DFT results

1. HfZrCN in R3m, neutral missing nitrogen atom, 28-atom cell, from the pure elements: MACE-MPA-0 (machine-learned potential) formation energy 3.5 eV